Within PBEsol, Al1 In2 Lu1 O6 (space group R3) is found to have an electron effective mass m* of 0.28 m₀.
A sheet of MoS2 (+1.2% biaxial strain in its plane) was studied in PBEsol (remark: without LO-TO splitting), where its highest Γ-point phonon frequency equals 467 cm^-1.